1. Cs2AuAs (space group Cmcm): r2SCAN+rVV10 average volume per atom 35.4 A^3/atom